Simulation summary

compound	symmetry	functional	softest optical mode frequency at q = 0 (negative if unstable) [cm^-1]
NbWO4	I-4m2	PET-OMAD-S (machine-learned potential)	111.9
Co2AgCu	P4mm	EAM (force field)	96.25
WMoSi4	C2/m	PET-MAD-S 1.6 (machine-learned potential)	118.1
NaLiO4	P2/m	GGA-PBEsol	94.76